Computed values

r2SCAN run on Hf6Al6N in Fd-3m, No. 227 finished: colour CIELAB (L*) = 77, colour CIELAB (a*) = -2, colour CIELAB (b*) = -1, colour CIELAB (C*) = 2
r2SCAN run on Mg4Ga3 in P63/m finished: colour CIELAB (L*) = 94, colour CIELAB (a*) = 0.00, colour CIELAB (b*) = 0.00, colour CIELAB (C*) = 0.00
r²SCAN+U run on CeAc2CrO6 in Fm-3m finished: colour CIELAB (L*) = 47, colour CIELAB (a*) = 1, colour CIELAB (b*) = -1, colour CIELAB (C*) = 1
r2SCAN run on Sr2Zn3InGe4 in P-4m2, No. 115 finished: colour CIELAB (L*) = 78, colour CIELAB (a*) = -1, colour CIELAB (b*) = -2, colour CIELAB (C*) = 2
r2SCAN run on Mo2Ru5AlB2 in P4/mbm, No. 127 finished: colour CIELAB (L*) = 80, colour CIELAB (a*) = 2, colour CIELAB (b*) = 2, colour CIELAB (C*) = 2
r2SCAN run on Mg3RuGa2 in Immm, No. 71 finished: colour CIELAB (L*) = 76, colour CIELAB (a*) = 3, colour CIELAB (b*) = 3, colour CIELAB (C*) = 5
r2SCAN run on Zr2Fe3Co in R-3m finished: colour CIELAB (L*) = 80, colour CIELAB (a*) = -2, colour CIELAB (b*) = 5, colour CIELAB (C*) = 5
r2SCAN run on Pt8Zn2As in P4/mmm, No. 123 finished: colour CIELAB (L*) = 85, colour CIELAB (a*) = 0.00, colour CIELAB (b*) = 1, colour CIELAB (C*) = 1
r2SCAN run on Sc2Rh in Fd-3m, No. 227 finished: colour CIELAB (L*) = 80, colour CIELAB (a*) = -5, colour CIELAB (b*) = 4, colour CIELAB (C*) = 7
r2SCAN run on In7Sn3 in C2/m, No. 12 finished: colour CIELAB (L*) = 92, colour CIELAB (a*) = 0.00, colour CIELAB (b*) = 1, colour CIELAB (C*) = 1
r²SCAN+rVV10 run on La5Sn2OSe in P4/mmm, No. 123 finished: colour CIELAB (L*) = 69, colour CIELAB (a*) = 0.00, colour CIELAB (b*) = 4, colour CIELAB (C*) = 4
r2SCAN run on Mg7Zn2Ga2 in C2/m, No. 12 finished: colour CIELAB (L*) = 93, colour CIELAB (a*) = 0.00, colour CIELAB (b*) = 0.00, colour CIELAB (C*) = 0.00
r2SCAN run on HfPdPt6 in P4/mmm, No. 123 finished: colour CIELAB (L*) = 82, colour CIELAB (a*) = -5, colour CIELAB (b*) = -3, colour CIELAB (C*) = 5
r2SCAN run on Mg4Pt2In3 in C2/m finished: colour CIELAB (L*) = 84, colour CIELAB (a*) = 1, colour CIELAB (b*) = 3, colour CIELAB (C*) = 3
r2SCAN run on YPtZn in Cmcm, No. 63 finished: colour CIELAB (L*) = 78, colour CIELAB (a*) = -1, colour CIELAB (b*) = 14, colour CIELAB (C*) = 14
r2SCAN run on TiNb14Al in P4/mmm finished: colour CIELAB (L*) = 80, colour CIELAB (a*) = 5, colour CIELAB (b*) = 3, colour CIELAB (C*) = 6
r2SCAN run on Zr2Cu2Ga in P4/mbm, No. 127 finished: colour CIELAB (L*) = 80, colour CIELAB (a*) = -2, colour CIELAB (b*) = 3, colour CIELAB (C*) = 4
r2SCAN run on MgRh4Zn2Sn in P4/mmm, No. 123 finished: colour CIELAB (L*) = 78, colour CIELAB (a*) = -2, colour CIELAB (b*) = 1, colour CIELAB (C*) = 2
r2SCAN run on SrNi2P2 in P4/nmm finished: colour CIELAB (L*) = 71, colour CIELAB (a*) = 5, colour CIELAB (b*) = 14, colour CIELAB (C*) = 15
r2SCAN run on TaPd6Te in P4/mmm finished: colour CIELAB (L*) = 80, colour CIELAB (a*) = -3, colour CIELAB (b*) = 3, colour CIELAB (C*) = 4
r2SCAN run on SrCu4Si in Cmmm finished: colour CIELAB (L*) = 80, colour CIELAB (a*) = 2, colour CIELAB (b*) = 11, colour CIELAB (C*) = 11
r2SCAN run on Mg8Pd2Ag in C2/m, No. 12 finished: colour CIELAB (L*) = 88, colour CIELAB (a*) = -4, colour CIELAB (b*) = -1, colour CIELAB (C*) = 4
r2SCAN run on PdAuZnGa in F-43m finished: colour CIELAB (L*) = 73, colour CIELAB (a*) = 19, colour CIELAB (b*) = 1, colour CIELAB (C*) = 19
r2SCAN run on YAu2Zn2Ga2 in R-3m, No. 166 finished: colour CIELAB (L*) = 76, colour CIELAB (a*) = 4, colour CIELAB (b*) = 2, colour CIELAB (C*) = 4